- orthorhombic CdSn₅O₆ [Pmm2], -4.5% isotropic strain within the (001) plane: DFT (LDA) volume 15.5 Å³ per atom
- InAlO3 [C2/m]: MACE-MPA-0+D3(BJ) (machine-learned potential) formation energy -2.40 eV per atom
- rhombohedral CuAc₄HgGe₂ [R3̄m], in the LiAc₄HgGe₂ lattice: DFT-r2SCAN density of states within about 0.2 eV of the Fermi level 0.914 states/eV per atom
- trigonal TiMoN₂ [P3m1]: PET-OMat-S (machine-learned potential) shear modulus (Hill average) 17.86 GPa, Young's modulus (Hill average) 52.14 GPa, elastic constant C11 245.7 GPa, elastic constant C12 160.9 GPa, elastic constant C13 199.8 GPa, elastic constant C33 415.9 GPa